{"formula": "Fe3Ni3P2", "sg": "C2", "xc": "DFT-r2SCAN", "g(EF) [per eV per atom]": 0.44}
{"formula": "TaFeNiIr", "sg": "Pmmm", "xc": "DFT-r2SCAN", "g(EF) [per eV per atom]": 0.37}
{"formula": "Pd5Cu2In", "sg": "I4/mmm", "xc": "DFT-r2SCAN", "g(EF) [per eV per atom]": 0.54}
{"formula": "CaNiIn", "sg": "C2/m", "xc": "DFT-r2SCAN", "g(EF) [per eV per atom]": 0.48}